Simulation summary

LAK on r²SCAN geometries gives an O atom (bonded to 1 In and 2 Ga; 3.62 Å from the defect) at interstitial H (charge +1; as a hydroxyl; nearest metals Zn at 2.3 Å, Ga at 2.4 Å, Zn at 2.8 Å, Zn at 2.9 Å and Zn at 3.1 Å) in a-InGaZnO₄ at a low density of 5.53 g/cm³ (remark: such values missed their lab check; a learned potential made the glass) a ¹⁷O quadrupole coupling C_Q (eQV_zz/h) of 4.38 MHz.